Cs<sub>2</sub>MoBr<sub>6</sub> [P-3m1] by r2SCAN => N(E) within ~0.4 eV of E<sub>F</sub> 0.341 states/eV per atom, spin polarization near E<sub>F</sub> 99.88 %, maximum spin magnetic moment on a single atom 1.766 μB
La<sub>2</sub>Pd<sub>2</sub>Cu [Cmmm] by r2SCAN => enthalpy of formation -0.62 eV per atom
SrPtSnSiGe [P4mm], 2 + 2 superlattice by PET-OMAD-S (machine-learned potential) => average volume per atom 21.2 Å3/atom
ZrTiSi [P4/nmm], 1/1 superlattice by LDA => average volume per atom 16.9 Å3/atom
Ta<sub>5</sub>VPdAu [Pm], 2/2 superlattice by PBEsol => net magnetization 0.13 Bohr magnetons per atom
Sc<sub>2</sub>IrCo [Fm-3m] by MACE-MPA-0 (machine-learned potential) => enthalpy of formation -0.71 eV per atom
CdCoNiIn [F-43m] by LDA (remark: not the ground state) => enthalpy of formation 0.05 eV per atom
Pt<sub>2</sub>B [Pnnm] by mBEEF => N(E) within ~0.4 eV of E<sub>F</sub> 0.343 states/eV per atom
MoCr5AlGa [P-4m2], 2 + 2 superlattice by r2SCAN => average volume per atom 12.4 Å3/atom
Ga3AsSb2 [F222] by r2SCAN => a-axis length 3.114 angstrom, unit cell dimension b 7.499 angstrom, lattice constant c 22.54 angstrom, mass density 6.656 g/cc, mean nearest-neighbor separation 2.728 angstrom, average distance from Ga to its 6 nearest neighbors 2.883 angstrom
Gd2NiZn3 [Pmm2] by r2SCAN (remark: doubtful: it includes the strain energy of another functional's geometry) => enthalpy of formation -0.35 eV per atom
Cs2CaMgSb2 [P-4m2] by PBEsol => harmonic mean of the directional hole effective masses 0.811 m0, Voigt–Reuss–Hill shear modulus 10.71 GPa, Young's modulus E in the Hill approximation 27.13 GPa, c<sub>11</sub> 40.60 GPa, c<sub>12</sub> 9.32 GPa, c<sub>13</sub> 12.12 GPa
Sc2SbS [R-3m] by HSE12s => calculated band gap 0.00 eV
Ti<sub>2</sub>W<sub>4</sub>MnCo [P-4m2], 1/1 superlattice by vdW-DF2 => net magnetization 0.07 Bohr magnetons per atom
NiSiGe [P4/mmm], 2/2 superlattice by HSE06 => bulk modulus B 137 GPa
MoWAg2CuAl3 [P4mm, tetragonal], 1 + 1 superlattice by HSE06 => enthalpy of formation 0.22 eV per atom